{"formula": "Ca3Mn3SnGe2", "sg": "P-62m", "xc": "r2SCAN", "total magnetic moment per atom [μB per atom]": 0.55}
{"formula": "rhombohedral TiNbMn₂Co₄", "sg": "#166", "xc": "r2SCAN", "total magnetic moment per atom [μB per atom]": 1.38}
{"formula": "tetragonal YbCu₂Si₂", "sg": "#139", "xc": "r2SCAN", "total magnetic moment per atom [μB per atom]": 0.00}
{"formula": "rhombohedral CsKCo₂O₅", "sg": "#166", "xc": "r2SCAN+U", "total magnetic moment per atom [μB per atom]": 0.00}
{"formula": "rhombohedral Mn₂Fe₄GeSi", "sg": "#166", "xc": "r2SCAN", "total magnetic moment per atom [μB per atom]": 0.00}
{"formula": "orthorhombic CsPbVS₄", "sg": "#23", "xc": "PBE", "total magnetic moment per atom [μB per atom]": 0.00}
{"formula": "orthorhombic LiNbN₂", "sg": "#62", "xc": "r2SCAN+rVV10", "total magnetic moment per atom [μB per atom]": 0.00}
{"formula": "KNaCaSn", "sg": "P4/nmm", "xc": "r2SCANh", "total magnetic moment per atom [μB per atom]": 0.00}
{"formula": "tetragonal La₂MgPd₂", "sg": "#127", "xc": "r2SCAN", "total magnetic moment per atom [μB per atom]": 0.00}
{"formula": "orthorhombic GdBiCuO₄", "sg": "#63", "xc": "r2SCAN", "total magnetic moment per atom [μB per atom]": 0.00}
{"formula": "tetragonal Lu₂ThWO₈", "sg": "#82", "xc": "r2SCAN", "total magnetic moment per atom [μB per atom]": 0.00}
{"formula": "orthorhombic Ta₂WB₅", "sg": "#38", "xc": "PBE", "total magnetic moment per atom [μB per atom]": 0.00}
{"formula": "orthorhombic LaFe₃Si₂", "sg": "#74", "xc": "PBE", "total magnetic moment per atom [μB per atom]": 0.51}
{"formula": "orthorhombic NaAuSb", "sg": "#62", "xc": "r2SCAN", "total magnetic moment per atom [μB per atom]": 0.00}
{"formula": "monoclinic AgAuSnTe₃", "sg": "#9", "xc": "HSE06", "total magnetic moment per atom [μB per atom]": 0.00}
{"formula": "triclinic CrTi₂O₅", "sg": "#2", "xc": "r2SCAN+U", "total magnetic moment per atom [μB per atom]": 0.00}